Calculated properties

Mo₂SnBa₂N₄ (P2₁); r²SCAN; density 5.66 g/cm³; energy above competing phases 181 meV/atom; cohesive energy 4.84 eV/atom; states at Fermi level 0.58 per eV per atom
CrMg₅As₄ (Pmmn); r2SCAN+rVV10; density 3.41 g/cm³; energy above competing phases 109 meV/atom; cohesive energy 3.10 eV/atom; states at Fermi level 0.17 per eV per atom
GaVSi₂ (C2); r²SCAN; density 5.10 g/cm³; energy above competing phases 43 meV/atom; cohesive energy 4.52 eV/atom; states at Fermi level 0.45 per eV per atom
Ca2Ru2O7 (Ima2); r²SCAN; density 4.91 g/cm³; energy above competing phases -6 meV/atom; cohesive energy 5.31 eV/atom
NiTh₂C₂ (I4/mmm); r²SCAN; density 10.39 g/cm³; energy above competing phases -56 meV/atom; cohesive energy 6.82 eV/atom; states at Fermi level 0.26 per eV per atom
BiYSr₂Se₅ (P1̄); r²SCAN; density 5.08 g/cm³; energy above competing phases 21 meV/atom; cohesive energy 4.29 eV/atom
Al₂CoMn₅Ta₄ (Amm2); r²SCAN; density 10.88 g/cm³; energy above competing phases 10 meV/atom; cohesive energy 5.21 eV/atom; states at Fermi level 0.57 per eV per atom
SnNiTi (P6₃mc); r²SCAN; density 7.34 g/cm³; energy above competing phases 70 meV/atom; cohesive energy 4.71 eV/atom [measured: SnNiTi (AgAsMg type, F-43m): density 7.14 g/cm³ (powder, X-ray density)]
CuO₂ (Pbca); r2SCAN+U; density 5.40 g/cm³; energy above competing phases 125 meV/atom
Fe₃Cr₃Si₂P (P6̄2m); r²SCAN; density 6.33 g/cm³; energy above competing phases 58 meV/atom; cohesive energy 4.39 eV/atom; states at Fermi level 0.28 per eV per atom
Rh₂Si₃Bi (P3̄m1); r²SCAN; density 7.67 g/cm³; energy above competing phases 162 meV/atom; cohesive energy 4.94 eV/atom; states at Fermi level 0.34 per eV per atom
GeS₃ (C2); r2SCAN+rVV10; density 2.89 g/cm³; energy above competing phases 14 meV/atom; cohesive energy 3.61 eV/atom [measured: GeS3 (amorphous): density 2.5 g/cm³]
VO (Pmmn); r2SCAN+rVV10; density 5.78 g/cm³; cohesive energy 6.17 eV/atom [measured: VO (Fm-3m): density 5.92 g/cm³ (crystal contains vacancies, below X-ray density, mass and volume); VO (cubic, Fm-3m): cohesive energy 6.1555 eV per atom (0 K)]
GaCr₈Ge₃C₄ (P6₃/mmc); r²SCAN; density 6.67 g/cm³; energy above competing phases 2 meV/atom; cohesive energy 4.61 eV/atom; states at Fermi level 0.61 per eV per atom
CoLa₂SrO₆ (Cmc2₁); r2SCAN+U; density 5.36 g/cm³; energy above competing phases 62 meV/atom
Bi₄Pd₄Hf₃ (P4̄3m); r²SCAN; density 11.27 g/cm³; cohesive energy 4.53 eV/atom
BiPtAc₂Sb (P6̄m2); r2SCAN+D4; density 10.06 g/cm³; energy above competing phases 61 meV/atom; states at Fermi level 0.01 per eV per atom
Os₂BaO₆ (P4/m); r²SCAN; density 8.76 g/cm³; energy above competing phases 60 meV/atom; cohesive energy 5.57 eV/atom; states at Fermi level 0.22 per eV per atom
LaSrLiAs₂ (P6₃mc); r2SCAN+rVV10; density 4.89 g/cm³; energy above competing phases 22 meV/atom; cohesive energy 4.22 eV/atom
Ni2NbO5 (Cc); r2SCAN+U; density 5.85 g/cm³; energy above competing phases 77 meV/atom
TiNbNi2 (Pm); r²SCAN; density 7.88 g/cm³; energy above competing phases 20 meV/atom; cohesive energy 5.42 eV/atom
LaGa3O3 (P1); r²SCAN; density 5.53 g/cm³; cohesive energy 4.88 eV/atom; states at Fermi level 0.071 per eV per atom
Co₅La₆GeC₅ (Pmmm); r²SCAN; density 6.61 g/cm³; energy above competing phases 50 meV/atom; cohesive energy 5.53 eV/atom; states at Fermi level 0.38 per eV per atom
Mn2TiGa (Fm-3m); r²SCAN; density 6.63 g/cm³; energy above competing phases 15 meV/atom; cohesive energy 3.77 eV/atom; states at Fermi level 0.69 per eV per atom